Compound & Symmetry & Method & Calculated band gap [eV] & experiment \\
\hline
ordered Ge0.3Si0.7 & Imm2, No. 44 & revTPSS & 0.45 & Ge0.3Si0.7 (alloy, amorphous): optical gap 1.5 eV (film, hydrogenated (a-SiGe:H), Tauc plot) \\